Formula, Symmetry, Case, experimental value, Theory, Remark, Result
GeSi5, P-3m1, "In substituting for Ge, 1 in 8", -, DFT-PBEsol, -, "a-axis lattice constant 3.857 Å; lattice constant c 19.20 Å; doped-site bond distance d_avg, averaged over the 4 nearest neighbours 2.514 Å; volume change per atom 0.884 %"
CdI2-type hafnium diselenide, -, "two-dimensional (2D) nanosheet, thickness of 2 layers", -, WC, -, E_vac − E_CBM 5.11 eV
wurtzite silicon carbide, -, "neutral interstitial fluorine, 48 atoms/cell", "undoped SiC (2H, P63mc): band gap = 3.2 eV", DFT-PBEsol, -, calculated max. energy gap near EF 2.159 eV; calculated energy gap between occupied and unoccupied states 0.000 eV
AgInCr2O8, I-4, "neutral interstitial hydrogen, 24 atoms/cell", -, PBE+U, doubtful, total spin magnetic moment of the cell 1 Bohr magnetons; largest local magnetic moment (spin contribution) 1.076 Bohr magnetons
SbVN2Cl2, R3m, -, -, MACE-MPA-0 (machine-learned potential), doubtful: it includes the strain energy of another functional's geometry, enthalpy of formation -0.42 eV atom⁻¹
WReO6, P4/mmm, "neutral missing rhenium atom, 32 atoms/cell", -, DFT-PBE, doubtful, D(E) averaged from about 0.4 eV below to about 0.4 eV above EF 0.444 states/eV per atom
2H-VS2, P63/mmc, "sheet, 5 layers", -, PBE+D3(BJ), -, E_vac − EF 5.98 eV
hcp Ag, P63/mmc, "(0001) surface, 12.0 Å film", Ag (Fm-3m): mean surface energy = 1.12 J/m² (solid at melting point), MEAM (force field), -, γ_surf 0.82 J/m^2